Within DFT (PBEsol), NaAu (space group Fd-3m) is found to have a calculated electronic band gap of 0.0 eV. Within DFT-LDA, Ge3N4 (space group I-43d) is found to have a calculated electronic band gap of 1.9 eV. CoNiSi4 (space group P4/mmm) was studied in PBE+D2, where its calculated electronic band gap equals 0.0 eV. Within DFT (PBEsol), GaAlSb2 (space group R3m) (-1.2% biaxial strain in the (0001) plane) is found to have a calculated electronic band gap of 0.4 eV. Within GW (G0W0@PBE), LiAlS2 (space group P3m1) ((0001) plane strained biaxially by -1.5%) is found to have a calculated electronic band gap of 3.4 eV. zinc-blende InP (space group F-43m) was studied in GW (G0W0@PBEsol), where its calculated electronic band gap equals 1.2 eV. When it is measured, the band gap is 1.35 eV (cubic (-43m)). Pb2ZrTiO6 (space group P4mm) ((100) plane strained biaxially by -1%) was studied in HSEsol, where its calculated electronic band gap equals 3.5 eV. Cs4BaBr6 (space group R-3c) was studied in DFT (PBE), where its calculated electronic band gap equals 4.3 eV. ScInGaN3 (space group P3m1) (-2.4% biaxial strain in the (10-10) plane) was studied in SCAN (remark: doubtful: the cell isn't fully relaxed), where its calculated electronic band gap equals 2.1 eV. Within WC, InAlN2 (space group P3m1) (-0.75% uniaxial strain along [0001]) is found to have a calculated electronic band gap of 1.1 eV. As measured, Al0.5In0.5N (alloy, wurtzite, P63mc) has an optical gap of 2.56 eV (film, sputtered on sapphire, degenerate n-type 10^20-10^21 cm-3, Burstein-Moss shifted). Within DFT (PBEsol), ZrMoN2 (space group P63/mmc) (4 GPa) is found to have a calculated electronic band gap of 0.0 eV. Within HSE06 hybrid DFT, Pb2Hg3SeTe4 (space group Imm2) is found to have a calculated electronic band gap of 0.9 eV. Within HSEsol, HfZrMoN3 (space group P3m1) is found to have a calculated electronic band gap of 0.0 eV. Y2AlN3 (space group P-3m1) (8 GPa) was studied in HSE06@PBE, where its calculated electronic band gap equals 1.5 eV. ZrSn3S8 (space group R-3m) ((0001) plane strained biaxially by +1.5%) was studied in DFT (PBE), where its calculated electronic band gap equals 0.7 eV. Within DFT-LDA, TiS2 (space group Pca21) (constrained to the HfS2 lattice) is found to have a calculated electronic band gap of 0.3 eV. As measured, unstrained TiS2 (C6 (CdI2 type), P-3m1) has an optical gap of 0.7 eV (298 K, near-stoichiometric, slightly Ti-rich).